A Ca monovacancy (V_{Ca}) in baghdadite (Ca3ZrSi2O9) (4e (0.36, 0.08, 0.39)) was studied in DD-RSH-CAM, where its transition level above valence band (+4/+3) equals 0.86 eV, its transition level below conduction band (+4/+3) equals 7.49 eV, its transition level above valence band (+3/+2) equals 1.25 eV, its transition level below conduction band (+3/+2) equals 7.10 eV, its transition level above valence band (+2/+1) equals 2.33 eV and its transition level below conduction band (+2/+1) equals 6.03 eV.